Calculated properties

compound, space group, case, theory, result
SrLaAgSe2S, Cmcm, Y on Sr's site, HSE06 hybrid DFT, (0/+1) thermodynamic transition level above the valence band edge 2.26 eV; donor ionization energy (0/+1) 0.05 eV
2H-MoS2, P63/mmc, C on S's site next to F on S's site, r2SCAN meta-GGA, acceptor ionization energy (-1/0) 0.24 eV
HfO2, #29, Zr atom occupying a Hf lattice site (Zr_Hf), PBE0, acceptor ionization energy (-1/0) 6.08 eV
Ag2HgGeS4, Pc, La on Hg's site, HSE06 hybrid DFT, (0/+1) thermodynamic transition level above the valence band edge 1.52 eV; donor ionization energy (0/+1) 0.01 eV